Calculated properties

Au14ZnIn (P4/mmm), neutral In self-interstitial (In_i), 32-atom host supercell, chemical potentials taken from the elemental phases
functional: r²SCAN+SOC
remark: doubtful: it includes the strain energy of another functional's geometry
formation energy: 2.13 eV

TaTi2C2Si (P-3m1), neutral Ti-on-Si antisite, 48-atom cell, from the pure elements
functional: r2SCAN meta-GGA
formation energy: 1.42 eV

double perovskite Cs2NaFeCl6, neutral missing Cl atom (VCl), 30-atom host supercell, chemical potentials taken from the elemental phases
functional: HSE06 hybrid DFT
remark: doubtful: it includes the strain energy of another functional's geometry
formation energy: 1.63 eV

Sc2TiVO6 (R3), neutral missing vanadium atom (Va_V), 40-atom host supercell, chemical potentials taken from the elemental phases
functional: HSE06 hybrid DFT
remark: not the ground state; doubtful: it includes the strain energy of another functional's geometry
formation energy: 3.03 eV

CaH4SeO6 (C2/c), neutral O vacancy (next to 2 H), 24-atom cell, from the pure elements
functional: WC
remark: doubtful: it includes the strain energy of another functional's geometry
formation energy: 3.55 eV

B2 RhGa, neutral missing Rh atom (VRh), supercell of 32 atoms, under rhodium-rich conditions
functional: OFR2
remark: doubtful: it includes the strain energy of another functional's geometry
formation energy: 1.16 eV

SnSi2Ge3 (P-4m2), neutral missing Si atom (VSi) (site 1 of 2), 24-atom host supercell, chemical potentials taken from the elemental phases
functional: BLYP
remark: doubtful: it includes the strain energy of another functional's geometry
formation energy: 1.95 eV

SnPtS3Se (Cm), neutral S antisite on the Se site (SSe), 36-atom host supercell, chemical potentials taken from the elemental phases
functional: PET-OMAD-S+D3(BJ) (machine-learned potential)
remark: doubtful: it relaxed to a cell whose proportions differ from the given one's by over 8%
formation energy: -0.37 eV

RuNiAl12 (Amm2), neutral missing Al atom (VAl) (next to 10 Al and 1 Ni), 42-atom host supercell, chemical potentials taken from the elemental phases
functional: DFT-LDA
remark: doubtful: it includes the strain energy of another functional's geometry
formation energy: -0.16 eV

CaMg2Ti2O7 (Imm2), neutral missing O atom (VO) (site 4 of 4), 24-atom host supercell, chemical potentials taken from the elemental phases
functional: SevenNet-0 (machine-learned potential)
formation energy: 5.50 eV

Zr2GaN (R3m), neutral missing Zr atom (VZr) (site 1 of 2), 28-atom host supercell, chemical potentials taken from the elemental phases
functional: DFT-LDA
remark: doubtful: it includes the strain energy of another functional's geometry
formation energy: 4.01 eV

NaYO2 (C2/c), neutral missing Na atom (VNa) (site 2 of 2), 32-atom host supercell, chemical potentials taken from the elemental phases
functional: PET-OMat-S (machine-learned potential)
formation energy: 2.99 eV

Cs2AuBi (Cmcm), neutral Cs interstitial, 32-atom cell, from the pure elements
functional: DFT (PBEsol)
remark: doubtful
formation energy: 1.00 eV

Mg4SnSiO8 (P3m1), neutral Sn self-interstitial (Sn_i), 42-atom host supercell, chemical potentials taken from the elemental phases
functional: DFT (PBEsol)
formation energy: 2.98 eV

Pt3Cu5 (Cmmm), neutral Pt vacancy (next to 10 Cu and 2 Pt), 32-atom cell, Pt-rich
functional: r2SCAN meta-GGA
formation energy: 1.64 eV

TaTi2Si3 (P2/m), neutral missing Ta atom (VTa), 36-atom host supercell, chemical potentials taken from the elemental phases
functional: SG4
remark: doubtful: it includes the strain energy of another functional's geometry
formation energy: 2.02 eV

Ti7MoC4 (R3m), neutral Ti self-interstitial (Ti_i), 24-atom host supercell, chemical potentials taken from the elemental phases
functional: PET-OMAD-S (machine-learned potential)
formation energy: 4.21 eV

HfNbPtS6 (P3m1), neutral Pt self-interstitial (Pt_i), 36-atom host supercell, chemical potentials taken from the elemental phases
functional: DFT-LDA
remark: doubtful: it includes the strain energy of another functional's geometry
formation energy: 0.31 eV

Pd2AgB (R3m), neutral missing Ag atom (VAg), 28-atom host supercell, chemical potentials taken from the elemental phases
functional: DFT (PBEsol)
formation energy: 1.27 eV

GaAl7N8 (Fmm2), neutral missing Al atom (VAl) (site 2 of 4), 48-atom host supercell, chemical potentials taken from the elemental phases
functional: AM05
remark: doubtful: it includes the strain energy of another functional's geometry
formation energy: 8.11 eV

SnGe11Si4 (P1), neutral missing Ge atom (VGe) (site 11 of 11), 32-atom host supercell, chemical potentials taken from the elemental phases
functional: MACE-MPA-0 (machine-learned potential)
formation energy: 2.26 eV

SnGe4S2Te3 (Cm), neutral missing Te atom (VTe) (site 3 of 3), 30-atom host supercell, chemical potentials taken from the elemental phases
functional: MS0
remark: doubtful: it includes the strain energy of another functional's geometry
formation energy: 1.97 eV

CaAu4Al8Si (P4mm), neutral Au antisite on the Al site (AuAl) (site 1 of 4), 28-atom host supercell, chemical potentials taken from the elemental phases
functional: r2SCAN meta-GGA
formation energy: -0.09 eV

HfZr2Rh2NiAl3 (Cm), neutral Hf antisite on the Rh site (HfRh), 27-atom host supercell, chemical potentials taken from the elemental phases
functional: HSE06 hybrid DFT
remark: doubtful: it includes the strain energy of another functional's geometry
formation energy: 4.12 eV

CsRbK2OI2 (I4mm), neutral O self-interstitial (O_i), 35-atom host supercell, chemical potentials taken from the elemental phases
functional: r2SCAN meta-GGA
formation energy: -1.00 eV

In3AlAs4 (Amm2), neutral In antisite on the Al site (InAl), 32-atom host supercell, chemical potentials taken from the elemental phases
functional: r²SCAN+D3(BJ)
formation energy: 0.33 eV

HfZr2V2N5 (R-3m), neutral missing N atom (Va_N) (next to 3 Hf and 3 V), 40-atom host supercell, chemical potentials taken from the elemental phases
functional: DFT (PBEsol)
remark: doubtful: the cells may be in different spin or electronic states, so their differences needn't come from the stated change
formation energy: 2.10 eV

Sc2CrSbO8 (Cmmm), neutral Li interstitial defect (Li_i), 24-atom host supercell, chemical potentials taken from the elemental phases
functional: DFT-LDA
remark: doubtful: it includes the strain energy of another functional's geometry
formation energy: -3.20 eV

La5Y3Sb8 (R-3m), neutral missing La atom (VLa) (site 3 of 3), 32-atom host supercell, chemical potentials taken from the elemental phases
functional: vdW-DF3-opt2
remark: doubtful: it includes the strain energy of another functional's geometry
formation energy: 5.51 eV

ScRuPtSn (I-4m2), neutral Ru-on-Sc antisite, 32-atom cell, from the pure elements
functional: MS1
remark: doubtful: it includes the strain energy of another functional's geometry
formation energy: 3.19 eV

In6GaN2As5 (R3m), neutral missing As atom (VAs) (site 2 of 5), 42-atom host supercell, chemical potentials taken from the elemental phases
functional: r2SCAN meta-GGA
formation energy: 1.75 eV

ScHfN2 (P6_3/mmc), neutral Sc antisite on the Hf site (ScHf), 32-atom host supercell, chemical potentials taken from the elemental phases
functional: r2SCAN meta-GGA
remark: doubtful
formation energy: -0.44 eV